Simulation summary

Li5US5 [C2/m]; HSE06, on the structure from r2SCAN; high-frequency dielectric constant ε_∞: 4.88
GaAlSe3 [Pnma]; at 0 K, the Pockels tensor; largest clamped electro-optic coefficient: 0.00 pm/V; clamped (n³r/ε)_max with ε along the field: 0.00 pm/V; largest n³r at constant strain: 0.00 pm/V
Sr2OBr2 [Ibam, No. 72]; r2SCAN, without spin-orbit coupling, over all directions; electron band mass: 0.37 mₑ
TaOsSb3 [P-4c2]; r2SCAN; K_0: 122 GPa
Ba4Bi3SnO12 [Im-3m, No. 229]; r2SCAN, for the best-conducting or the mean polarisation; lowest plasmon energy for the electric field along the most conductive direction or averaged over directions: 1.54 eV
Mg2NbO2F3 [Pmn21, No. 31], temperature: 300; r2SCAN; lattice thermal conductivity along the most conductive direction at 300 K (BTE, r2SCAN): 21.48 W/m·K; κ_L (avg., isotopically pure, 300 K, r2SCAN-BTE): 11.72 W/m·K; 4-phonon to total scattering rate ratio for heat-carrying modes (phonon BTE, r2SCAN, 300 K): 5.5 %; phonon mean free path at 50% cumulative lattice thermal conductivity at 300 K (BTE, r2SCAN): 24.9 nm; phononic thermal conductivity κ_ph parallel to the crystallographic a axis at 300 K from the BTE at the r2SCAN level: 21.48 W/m·K; lattice thermal conductivity along the b axis at 300 K (BTE, r2SCAN): 2.62 W/m·K
SrPd2Al2 [I4/mmm], (100) surface; r2SCAN; vacuum work function: 3.67 eV
Ta2VMn3 [P-3m1, No. 164]; G0W0 from r2SCAN; G0W0 quasiparticle lifetime of electrons 2 eV above the Fermi level: 10.6 fs; G0W0 electron inelastic mean free path at 2 eV: 2.4 nm; G0W0 electron inelastic mean free path at 5 eV: 0.8 nm; G0W0 quasiparticle lifetime of holes 2 eV below the Fermi level: 8.1 fs; hole λ_inel (2 eV, G₀W₀): 2.1 nm